First-principles data

Within r²SCAN, Y₂MgSn₉ (P4/mmm) is found to have a Fermi-level DOS including spin-orbit effects of 0.45 per eV per atom.
Sc₂IrPtAl₄ (Amm2) was studied in r²SCAN, where its Fermi-level DOS including spin-orbit effects equals 0.49 per eV per atom and its atomization energy per atom with SOC equals 5.21 eV per atom.
Within r²SCAN, PdCu₅Au₆ (Immm) is found to have a Fermi-level DOS including spin-orbit effects of 0.29 per eV per atom.
Within r²SCAN, Hf₂FeRu (P4/mmm) is found to have a Fermi-level DOS including spin-orbit effects of 0.28 per eV per atom and an atomization energy per atom with SOC of 6.19 eV per atom.
Within r²SCAN, Sr₂Ir₄InSb₃ (P4̄m2) is found to have a Fermi-level DOS including spin-orbit effects of 0.50 per eV per atom.
CaIrGe (P4/nmm) was studied in r²SCAN, where its Fermi-level DOS including spin-orbit effects equals 0.54 per eV per atom.
Within r²SCAN, CeRu₄Sn₆ (I4̄2m) is found to have a Fermi-level DOS including spin-orbit effects of 0.44 per eV per atom.
Mg₃AuN (Pm3̄m) was studied in r²SCAN, where its Fermi-level DOS including spin-orbit effects equals 0.24 per eV per atom.
Within r²SCAN, Hf₄InGaP₂ (P6̄m2) is found to have a Fermi-level DOS including spin-orbit effects of 0.34 per eV per atom.
Zr₂MnPt (P4/mmm) was studied in r²SCAN, where its Fermi-level DOS including spin-orbit effects equals 0.71 per eV per atom and its atomization energy per atom with SOC equals 5.44 eV per atom.
Within r²SCAN, Ca₆AuN₃ (P2₁/m) is found to have a Fermi-level DOS including spin-orbit effects of 0.31 per eV per atom.
Ca₂NiPtN (P4/mmm) was studied in r²SCAN, where its Fermi-level DOS including spin-orbit effects equals 0.07 per eV per atom and its atomization energy per atom with SOC equals 4.50 eV per atom.